First-principles data

At the DFT (r2SCAN) level, SnInCu (P4/nmm) shows a volume of 21.5 Å³ per atom.

At the DFT-PBEsol level, IrZnGa (P-62m) shows a volume of 14.4 Å³ per atom.

According to DFT (r2SCAN), SnW$_{8}$ (I4/mmm) has a volume of 16.4 Å³ per atom.

According to hybrid DFT (HSE06), ScIn3Bi2O4 (Amm2) has a volume of 18.8 Å³ per atom.